Y₂Co₄Si₃P (space group P4mm, no. 99); DFT-PBEsol; mean density of states in a window of roughly ±0.4 eV centred on E_F 0.642 states/eV per atom; largest atomic spin magnetic moment 0.256 μ_B
AgCrO₃F (space group C2/m, no. 12), N_O (1-fold site), substituted fraction x = 1/12; DFT (LDA); net spin magnetization integrated over the cell 1 μ_B; largest atomic spin magnetic moment 0.447 μ_B
MnSb₂ (manganese diantimonide) (space group Pa-3, no. 205), (001)-oriented surface, 6.5 Å slab; DFT-r2SCAN (remark: doubtful); E_surf 0.38 J m⁻²
ZrInTe (space group P4/nmm, no. 129), P_Te, substituted fraction x = 1/8; DFT-r2SCAN; substitutional energy 0.32 eV
Nb₅Ru₆Pt (space group Immm, no. 71); r2SCAN+SOC; mean density of states in a window of roughly ±0.4 eV centred on E_F 0.674 states/eV per atom
rock-salt stannous selenide (space group Fm-3m, no. 225), Mn_Sn, substituted fraction x = 1/16; B3PW91; net spin magnetization integrated over the cell 5 μ_B; largest atomic spin magnetic moment 4.485 μ_B
YTlGeBr₆, slab model of the (11-20) surface, ≈14-Å-thick layer with the outermost Br substituted by I, indices in the ordered crystal's lattice basis; DFT-HSE06; EA 2.97 eV
Zr₂Nb₂Ru (space group R3m, no. 160); LDA (VWN); mean density of states in a window of roughly ±0.4 eV centred on E_F 1.006 states/eV per atom